Formula  System  Functional  Remark  Reverse activation barrier from the separately adsorbed products [eV]  Energy of the transition state less that on the clean surface, both relative to the gas [eV]
reaction cyclo[C(CCH)CCHCHCHCH]* → cyclo[C(C)CCHCHCHCH]* + CH* on Mo(110) precovered with 10.7 O per nm²  cell cross-section 1.12 nm^2  rev-vdW-DF2  this method missed its lab check on clean surfaces' barriers; the layer has a lower arrangement that the search missed; the barrier may be too high, as the path starts above the reactants' lowest state; the layer rearranges into a higher form than its reference, and a lower one may exist  1.56  2.12